First-principles data

At the HSE06 with independent particles, at 689 nm level, GaP (wavelength: 689) shows a HSE06 refractive index at 689 nm (for photon energies below the direct gap) of 3.02 and a birefringence Δn at 689 nm from the HSE06 band structure (for a photon energy below the direct gap) of 0.000.

At the r²SCAN+U level, CsTlTi4V6O24 (P21) shows an incompressibility of 73 GPa.